{"compound": "α-magnesium pyrovanadate", "space_group": "P2_1/c, no. 14", "method": "HSE06", "calculated smallest direct band-gap energy Eg,dir [eV]": 4.79}
{"compound": "neodymium monosilicate (Nd2SiO5)", "space_group": "C2/c, no. 15", "method": "HSE06", "remark": "4f levels left out", "calculated smallest direct band-gap energy Eg,dir [eV]": 6.27}
{"compound": "Li4HgCdSn2S8", "space_group": "P-42m, no. 111", "method": "r²SCAN+rVV10", "bulk elastic modulus [GPa]": 43}
{"compound": "manganese disilicide (MnSi2)", "space_group": "C2/m, no. 12", "system": "(001) surface, treated as non-magnetic", "method": "r2SCAN", "surface energy γ [J/m2]": 1.87}
{"compound": "Co2NiGe7", "space_group": "I4/mmm, no. 139", "method": "r2SCAN", "bulk elastic modulus [GPa]": 127}
{"compound": "Mn2Fe6N9H", "space_group": "R3m", "method": "r2SCAN", "calculated E_gap [eV]": 0.00}
{"compound": "Cu2Nb3O10", "space_group": "Pbcn", "method": "r2SCAN", "cell volume per atom [Å3/atom]": 11.0}
{"compound": "V4WMo3O22", "space_group": "Cc, no. 9", "system": "copper at an interstitial site", "method": "r²SCAN+U", "partial atomic volume of a single added Cu atom [Å³]": 17.6, "net cell magnetic moment change ΔM for one added Cu atom [μB]": 1.8}